Calculations on anti-site disordering in Ti-Al compound TiAl [P4/mmm, No. 123] (chemical long-range order 0.75 on a scale from 0 for random to 1 for ordered) with GGA-PBEsol yield a shortest distance from Al to the nearest Al of 2.73 Å, a shortest distance from Al to the nearest Ti of 2.67 Å and a shortest distance from Ti to the nearest Ti of 2.68 Å.
With GGA-PBEsol, we obtain for a random distribution of Al on the Re sublattice of Re-Al compound Re2Al [I4/mmm, No. 139] (6.2 defects per 100 lattice sites, i.e. 9% of the Re sublattice) a shortest distance from Al to the nearest Al of 2.60 Å, a shortest distance from Al to the nearest Re of 2.56 Å and a shortest distance from Re to the nearest Re of 2.52 Å.
With GGA-PBEsol, we obtain for a random distribution of Al on the Cu sublattice of Cu-Al compound Cu3Al [Pmmn, No. 59] (6.2 defects per 100 lattice sites, i.e. 8% of the Cu sublattice) a shortest distance from Al to the nearest Al of 2.61 Å, a shortest distance from Al to the nearest Cu of 2.45 Å and a shortest distance from Cu to the nearest Cu of 2.49 Å.
Calculations on a random distribution of Al on the W sublattice of W [Im-3m, No. 229] (concentration of 6.0 per 100 host sites) with GGA-PBEsol yield a shortest distance from Al to the nearest Al of 2.72 Å, a shortest distance from Al to the nearest W of 2.69 Å and a shortest distance from W to the nearest W of 2.65 Å.